Computed values

| compound | space group | system | functional | remark | ΔEf at -2% biaxial strain in the (001) plane, lowest-energy defect orientation, q = +1, EF = E_VBM [meV] |
|---|---|---|---|---|---|
| diamond-cubic Ge | Fd-3m | Ag on Ge's site, in its lowest form at each charge | hybrid DFT (HSE06) | the spin is unsure | -184 |